Within r²SCAN, Ta₄MgH₆ (space group P1̄, No. 2) is found to have a net magnetic moment μ of 0.00 Bohr magnetons per atom.
Within GGA-PBE, CoCs₂S₂ (space group Ibam, No. 72) is found to have a net magnetic moment μ of 0.00 Bohr magnetons per atom.
Within r²SCAN, ZnIr₂La₂ (space group P4/mbm, No. 127) is found to have a net magnetic moment μ of 0.00 Bohr magnetons per atom.
MoKCl₄ (space group P1̄, No. 2) was studied in r²SCAN+rVV10, where its net magnetic moment μ equals 0.50 Bohr magnetons per atom.
Within r²SCAN+D4, SCl₂F₅B (space group Cm, No. 8) is found to have a net magnetic moment μ of 0.00 Bohr magnetons per atom.
Within r²SCAN+U, VRuO₅ (space group C2/c, No. 15) is found to have a net magnetic moment μ of 0.00 Bohr magnetons per atom.
Within r²SCAN, HfVMoN (space group P4/nmm) is found to have a net magnetic moment μ of 0.32 Bohr magnetons per atom.
BeYC (space group P6̄m2, No. 187) was studied in r²SCAN, where its net magnetic moment μ equals 0.00 Bohr magnetons per atom.
Within r²SCAN, Be₄NbB (space group P6̄m2, No. 187) is found to have a net magnetic moment μ of 0.00 Bohr magnetons per atom.
Within r²SCAN, K2TlRhF6 (space group R3) is found to have a net magnetic moment μ of 0.00 Bohr magnetons per atom.
Within r²SCAN, PtMnO₂ (space group C2/m, No. 12) is found to have a net magnetic moment μ of 0.00 Bohr magnetons per atom.
CrSr₂Cl₆ (space group C2, No. 5) was studied in r²SCAN+U (remark: the magnetic order is undecided), where its net magnetic moment μ equals 0.44 Bohr magnetons per atom.
AgInAl4Se8 (space group C2) was studied in HSEsol, where its net magnetic moment μ equals 0.00 Bohr magnetons per atom.
BaPtTe (space group F-43m) was studied in GGA-PBE, where its net magnetic moment μ equals 0.00 Bohr magnetons per atom.
Within r²SCAN, ThRhAs (space group F-43m) is found to have a net magnetic moment μ of 0.00 Bohr magnetons per atom.
Within HSE06, ilmenite-type LiAsO₃ is found to have a net magnetic moment μ of 0.00 Bohr magnetons per atom.
alpha-NaFeO2-type HfSrN₂ (space group R3̄m, No. 166) was studied in r²SCAN+rVV10, where its net magnetic moment μ equals 0.00 Bohr magnetons per atom.
Within HSE06, TaSr₂Na₃O₆ (space group C2/m, No. 12) is found to have a net magnetic moment μ of 0.00 Bohr magnetons per atom.
Within GGA-PBE, LaTl₂Br₅ (space group Pbam, No. 55) is found to have a net magnetic moment μ of 0.00 Bohr magnetons per atom.
Ag₂S (space group P4/nmm, No. 129) was studied in r²SCAN+D4, where its net magnetic moment μ equals 0.00 Bohr magnetons per atom.
AlBF₆ (space group Fm3̄m, No. 225) was studied in GGA-PBE, where its net magnetic moment μ equals 0.00 Bohr magnetons per atom.
Zr₂AlTe₂ (space group I4/mmm, No. 139) was studied in GGA-PBE, where its net magnetic moment μ equals 0.00 Bohr magnetons per atom.
ReV₂O₆Cl₂ (space group P3̄m1, No. 164) was studied in r²SCAN+rVV10, where its net magnetic moment μ equals 0.00 Bohr magnetons per atom.
ScTlTe₂ (space group I4/mcm, No. 140) was studied in r²SCAN+rVV10, where its net magnetic moment μ equals 0.00 Bohr magnetons per atom.